First-principles data

DFT-r2SCAN run on amorphous GaZnO_x (Ga/Zn = 1/5), O atom (bonded to 4 Zn; 2.76 Å from the defect) at an O vacancy (charge 0; the missing O was bonded to 4 Zn; nearest metals Zn at 1.4 Å, Zn at 1.9 Å, Zn at 1.9 Å, Ga at 3.3 Å and Zn at 3.5 Å) (remark: not checked against measurements; a learned potential made the glass; with the core hole its sign may differ) finished: initial-state oxygen 1s core-electron binding energy minus its mean value in the film without defects = 0.39 eV, initial-state ΔBE(O 1s) vs. the same atom without the defect = 0.31 eV